S₄TeZr in P2/m | MS0 (remark: doubtful) | mean electron mass: 0.29 electron masses